transition state of the gas-phase ligand exchange SiH2Br2 + SiH4 → SiH3Br + SiH3Br, reaction path with spin multiplicity 1; ωB97X-D3(BJ); bond-breaking Si···Br distance 2.58 Å; Si–Br Mayer BO (bond being broken) 0.57; bond-breaking Si···H distance 1.64 Å; Si–H Mayer BO (bond being broken) 0.43; length of the developing silicon–hydrogen bond 1.58 Å; Mayer bond order of the forming Si-H bond 0.49